Simulation summary

HSE06 run on a regular Si-O bond near the interface of SiO2 on Si0.5Ge0.5(001) strained to Si, 0.8 Å into the amorphous SiO2 from interface 1, total charge 0, reaction: Si-O + H2 → Si-H + H-O (remark: one path at one site in one model; not checked against measurements) finished: energy of the initial state relative to the neutral site alone and H2 in the gas = 0.03 eV, energy of the transition state relative to the neutral site alone and H2 in the gas = 3.02 eV, energy of the final state relative to the neutral site alone and H2 in the gas = 2.30 eV
r2SCAN+rVV10 run on intact Al–O bond near the interface of non-crystalline Al₂O₃ on a monolayer of MoS₂, 2.1 Å into the amorphous Al2O3 from interface 1, total charge 0, reaction: Al-O + H2 → Al-H + H-O (remark: one path at one site in one model; may include a change elsewhere in the stack; not checked against measurements) finished: energy of the initial state relative to the neutral site alone and H2 in the gas = 0.75 eV, energy of the transition state relative to the neutral site alone and H2 in the gas = 2.51 eV
HISS run on near-interface O vacancy in HfSiO₄/Si(001), 0.9 Å into the amorphous HfSiO4 from interface 1, the upper (001) face of Si against HfSiO4, total charge 0, reaction: Si-Si + H2 → Si-H + H-Si (remark: one path at one site in one model; not checked against measurements) finished: energy of the initial state relative to the neutral site alone and H2 in the gas = 0.23 eV, energy of the transition state relative to the neutral site alone and H2 in the gas = 1.79 eV, energy of the final state relative to the neutral site alone and H2 in the gas = -0.61 eV
RPBE run on unbroken Si-O bond near the Al₂O₃-on-4H-SiC(0001) interface, 0.0 Å into the amorphous Al2O3 from interface 1, the Si face, (0001), of 4H-SiC against Al2O3, total charge 0, reaction: Si-O + H2 → Si-H + H-O (remark: one path at one site in one model; not checked against measurements) finished: energy of the initial state relative to the neutral site alone and H2 in the gas = 1.07 eV, energy of the transition state relative to the neutral site alone and H2 in the gas = 3.27 eV, energy of the final state relative to the neutral site alone and H2 in the gas = 2.31 eV
HSE06 run on V_O near the SiO₂/polar-face 4H-SiC interface (model 3), 0.6 Å into the amorphous SiO2 from interface 2, the C face, (000-1), of 4H-SiC against SiO2, total charge 0, reaction: Si-C + H2 → Si-H + H-C (remark: one path at one site in one model; may include a change elsewhere in the stack; not checked against measurements) finished: energy of the initial state relative to the neutral site alone and H2 in the gas = 0.13 eV, energy of the transition state relative to the neutral site alone and H2 in the gas = 2.91 eV, energy of the final state relative to the neutral site alone and H2 in the gas = 0.54 eV
HSE06 run on oxygen vacancy near the a-HfO₂/a-SiO₂ interface (model 2), 1.2 Å into the amorphous SiO2 from interface 1, total charge 0, reaction: Si-Si + H2 → Si-H + H-Si (remark: one path at one site in one model; an end point may not be fully relaxed; may include a change elsewhere in the stack; not checked against measurements) finished: energy of the initial state relative to the neutral site alone and H2 in the gas = -0.01 eV, energy of the transition state relative to the neutral site alone and H2 in the gas = 2.51 eV